Task: estimate the DFT (r2SCAN) result for the Ba-Zn-Ga compound BaZn2Ga6 in P4/mmm, #123.
Answer: bare Drude plasma energy 7.14 eV, minimum unscreened plasma energy over polarizations 3.30 eV, lowest plasmon energy 12.24 eV, localized surface plasmon resonance quality factor −ε_1/ε_2 at 633 nm 0.33, percentage of solar radiation absorbed by an opaque slab 24 % and visible light transmission (VLT) through a 10 nm film 13 %

Task: estimate the DFT (r2SCAN) result for lanthanum nickel antimonide (La12Ni6Sb) in Im-3, #204.
Answer: bare Drude plasma energy 1.91 eV, lowest plasmon energy 10.84 eV, localized surface plasmon resonance quality factor −ε_1/ε_2 at 633 nm 0.19, percentage of solar radiation absorbed by an opaque slab 40 %, visible light transmission (VLT) through a 10 nm film 29 % and average interband ε₂ between 800 and 2500 nm 43

Q: What does DFT (r2SCAN) give for La2PdSn in Amm2?
A: The bare Drude plasma energy is 2.11 eV, the minimum unscreened plasma energy over polarizations is 1.27 eV, the lowest plasmon energy is 11.92 eV, the localized surface plasmon resonance quality factor −ε_1/ε_2 at 633 nm is 0.01, the percentage of solar radiation absorbed by an opaque slab is 48 % and the visible light transmission (VLT) through a 10 nm film is 33 %.

Q: What does DFT (r2SCAN) give for the Ca-Mg-Ag compound Ca6Mg5Ag in Cmmm, #65?
A: The bare Drude plasma energy is 4.73 eV, the minimum unscreened plasma energy over polarizations is 4.43 eV, the lowest plasmon energy is 9.67 eV, the localized surface plasmon resonance quality factor −ε_1/ε_2 at 633 nm is 0.81, the percentage of solar radiation absorbed by an opaque slab is 29 % and the visible light transmission (VLT) through a 10 nm film is 44 %.

Task: estimate the DFT (r2SCAN) result for the La-Rh-Sn compound LaRh3Sn2 in Imma, #74.
Answer: bare Drude plasma energy 2.03 eV, minimum unscreened plasma energy over polarizations 1.51 eV, lowest plasmon energy 13.57 eV, localized surface plasmon resonance quality factor −ε_1/ε_2 at 633 nm 0.25, percentage of solar radiation absorbed by an opaque slab 45 % and visible light transmission (VLT) through a 10 nm film 32 %

Q: What does DFT (r2SCAN) give for HfVB3 in Cmcm?
A: The bare Drude plasma energy is 3.37 eV, the minimum unscreened plasma energy over polarizations is 3.17 eV, the lowest plasmon energy is 22.93 eV, the percentage of solar radiation absorbed by an opaque slab is 44 %, the visible light transmission (VLT) through a 10 nm film is 24 % and the spectral width of the hyperbolic regime is 0.00 eV.

Q: What does DFT (r2SCAN) give for CaMgPt2P2 in Pmc21?
A: The bare Drude plasma energy is 1.88 eV, the minimum unscreened plasma energy over polarizations is 1.36 eV, the lowest plasmon energy is 14.90 eV, the interband transition threshold is 0.38 eV, the percentage of solar radiation absorbed by an opaque slab is 59 % and the visible light transmission (VLT) through a 10 nm film is 25 %.

Task: estimate the DFT (r2SCAN) result for calcium zirconium platinum phosphide (Ca2ZrPt7P3) in I-4m2, #119.
Answer: bare Drude plasma energy 2.86 eV, minimum unscreened plasma energy over polarizations 2.06 eV, lowest plasmon energy 14.54 eV, percentage of solar radiation absorbed by an opaque slab 47 %, visible light transmission (VLT) through a 10 nm film 27 % and spectral width of the hyperbolic regime 0.00 eV

Task: estimate the DFT (r2SCAN) result for the Y-Co-Al compound Y2CoAl8 in P4/mmm, #123.
Answer: bare Drude plasma energy 4.52 eV, minimum unscreened plasma energy over polarizations 2.73 eV, lowest plasmon energy 15.51 eV, percentage of solar radiation absorbed by an opaque slab 43 %, visible light transmission (VLT) through a 10 nm film 17 % and spectral width of the hyperbolic regime 0.00 eV

Task: estimate the DFT (r2SCAN) result for palladium tin antimonide (Pd2SnSb) in P-6m2, #187.
Answer: bare Drude plasma energy 6.40 eV, minimum unscreened plasma energy over polarizations 5.75 eV, lowest plasmon energy 14.99 eV, localized surface plasmon resonance quality factor −ε_1/ε_2 at 633 nm 0.68, percentage of solar radiation absorbed by an opaque slab 32 % and visible light transmission (VLT) through a 10 nm film 28 %

Q: What does DFT (r2SCAN) give for lanthanum platinum zinc antimonide (La2Pt4ZnSb3) in P-4m2, #115?
A: The bare Drude plasma energy is 3.96 eV, the minimum unscreened plasma energy over polarizations is 3.34 eV, the lowest plasmon energy is 13.07 eV, the percentage of solar radiation absorbed by an opaque slab is 48 %, the visible light transmission (VLT) through a 10 nm film is 30 % and the spectral width of the hyperbolic regime is 0.00 eV.

Task: estimate the DFT (r2SCAN) result for the Fe-Ni-Ir compound Fe2Ni2Ir in C2/m, #12.
Answer: bare Drude plasma energy 4.55 eV, minimum unscreened plasma energy over polarizations 4.49 eV, localized surface plasmon resonance quality factor −ε_1/ε_2 at 633 nm 0.28, percentage of solar radiation absorbed by an opaque slab 35 %, visible light transmission (VLT) through a 10 nm film 16 % and spectral width of the hyperbolic regime 0.00 eV

Q: What does DFT (r2SCAN) give for platinum copper silicide (PtCuSi) in Pnma, #62?
A: The bare Drude plasma energy is 4.84 eV, the minimum unscreened plasma energy over polarizations is 3.89 eV, the lowest plasmon energy is 19.62 eV, the localized surface plasmon resonance quality factor −ε_1/ε_2 at 633 nm is 0.10, the percentage of solar radiation absorbed by an opaque slab is 42 % and the visible light transmission (VLT) through a 10 nm film is 29 %.

Task: estimate the DFT (r2SCAN) result for Sc2AsSe in Pmmn, #59.
Answer: bare Drude plasma energy 4.16 eV, minimum unscreened plasma energy over polarizations 3.30 eV, lowest plasmon energy 1.41 eV, width of the transparency window above the plasmon 0.00 eV, percentage of solar radiation absorbed by an opaque slab 58 % and visible light transmission (VLT) through a 10 nm film 54 %

Q: What does DFT (r2SCAN) give for the Sr-Mg-Ag-Sn compound Sr2MgAg3Sn4 in P-4m2, #115?
A: The bare Drude plasma energy is 4.37 eV, the minimum unscreened plasma energy over polarizations is 3.08 eV, the lowest plasmon energy is 11.73 eV, the percentage of solar radiation absorbed by an opaque slab is 43 %, the visible light transmission (VLT) through a 10 nm film is 36 % and the spectral width of the hyperbolic regime is 0.00 eV.

Task: estimate the DFT (r2SCAN) result for the Ta-Fe-Al compound Ta2FeAl3 in P6_3/mmc, #194.
Answer: bare Drude plasma energy 2.69 eV, lowest plasmon energy 19.31 eV, percentage of solar radiation absorbed by an opaque slab 44 %, visible light transmission (VLT) through a 10 nm film 22 %, spectral width of the hyperbolic regime 0.00 eV and average interband ε₂ between 800 and 2500 nm 40